Within HSE06 hybrid DFT, the (111) surface of Cs3Co(NO2)6 (Fm-3) (ending in half a plane of Cs over 3 O, from the bulk band edges) is found to have an IP of 6.33 eV.

Co replacing Ga in monoclinic BaGa2Ge2O8 (P2_1/c, No. 14) (site 4e at 0.43 0.08 0.73) was studied in r²SCAN with HSE06 band edges (remark: further charges may be stable), where its ZPL of the conduction-band-to-defect transition (initial charge state +1) equals 3.56 eV, its Franck–Condon shift for electron capture at charge +1 equals 0.86 eV, its ⟨ħω⟩ (e⁻ capture, initial q = +1) equals 82 meV, its lower bound to the Huang-Rhys S factor for electron capture at a centre in charge state +1 equals 10.5, its classical energy barrier to non-radiative electron capture by the defect in charge state +1 equals 2.13 eV and its Eem (radiative e⁻ capture, initial charge +1) equals 2.70 eV.

Within r2SCAN meta-GGA, the neutral As vacancy in tetragonal SrCo2As2 (I4/mmm, No. 139) (As-rich) is found to have a defect formation energy without geometry optimisation of 3.39 eV and a total moment difference (final − initial) of 0.0 Bohr magnetons.

a tetragonal Mg2B25(110) slab (P-4n2, No. 118) (MgB2 termination above 2 B and, on the other side, 2 B termination above 2 B and 2 B) was studied in r2SCAN meta-GGA, where its average surface energy equals 2.85 J m-2 and its half the trace of the mean surface stress tensor (tensile positive) equals -0.2 N/m.

Within r²SCAN with HSE06 band edges, substitutional Cu in α-Ge (in the growth that favours it most) (remark: further charges may be stable) is found to have an E_form (EF at midgap) of 1.40 eV.

a trigonal BaTiRuO6(0001) slab (P312, No. 149) (half a layer of Ba termination above 3 O) was studied in r2SCAN meta-GGA, where its average surface stress (fxx + fyy)/2 (positive in tension) equals -0.4 N/m.

An O interstitial in ferroelectric orthorhombic HfO2 was studied in r2SCAN meta-GGA, where its E(0/2-) - E_VBM equals 1.52 eV.

Within HSE06 hybrid DFT, the (001) surface of K2NaFeO3 (Cmme) (ending in half a plane of Na over K, from the bulk band edges) is found to have an electron affinity (EA) of -0.80 eV.

a hexagonal Y5Pt3(0001) slab (P6_3/mcm, No. 193) (half a layer of Y termination above Y3Pt3) was studied in r2SCAN meta-GGA, where its workfunction equals 2.89 eV.

Within r²SCAN with HSE06 band edges, an O interstitial in aragonite-type PbCO3 (in the growth that favours it most) is found to have a formation energy E_f of the defect with charge +2 for a Fermi level at the top of the valence band of 1.05 eV, a formation energy E_f of the defect with charge +1 for a Fermi level at the top of the valence band of 1.94 eV, a formation energy E_f of the defect with charge 0 for a Fermi level at the top of the valence band of 2.84 eV, a formation energy E_f of the defect with charge -1 for a Fermi level at the top of the valence band of 4.69 eV and a formation energy E_f of the defect with charge -2 for a Fermi level at the top of the valence band of 6.26 eV.

Within r²SCAN+rVV10 with HSE06 band edges, Li replacing Zn in rhombohedral K4ZnAs2 (R-3m, No. 166) (remark: further charges may be stable) is found to have a number of unpaired electrons in the 0 charge state of 1 and a number of unpaired electrons in the -1 charge state of 0.00.

Within CCSD(T) embedded in RPA+, F vacancy diffusion in orthorhombic YF3 (singly positive) (remark: not checked against measurements) is found to have an Em (third-shortest jump, 2.58 Å) of 0.29 eV.

Within r2SCAN meta-GGA, the (100) surface of Y3Au3Sb4 (I-43d) (ending in half a plane of Y2Au2 over 2 Sb) is found to have an average surface stress (fxx + fyy)/2 (positive in tension) of 1.0 N/m.

Within RPA+ on HSE06's orbitals, Ni_i diffusion in orthorhombic Si2N2O (net charge 0) (remark: this method missed its lab check) is found to have a migration energy barrier in the [0 0 1] direction of 0.64 eV.

Within r²SCAN with HSE06 band edges, S replacing P in orthorhombic BaP10 (Cmc2_1, No. 36) (site 4a at 0 0.19 0.58, in the growth that favours it most) (remark: further charges may be stable) is found to have a formation energy E_f of the defect with charge +1 for a Fermi level at the top of the valence band of -0.15 eV, a formation energy E_f of the defect with charge 0 for a Fermi level at the top of the valence band of 1.23 eV and a formation energy E_f of the defect with charge -1 for a Fermi level at the top of the valence band of 2.50 eV.

Within r2SCAN meta-GGA, a hexagonal Pd2Si(10-10) slab (P-62m, No. 189) (Pd termination above Si) is found to have a workfunction of 4.68 eV. When Pd2Si (P-62m) is measured, the work function is 5.1 eV (approximate mid-value of reported values).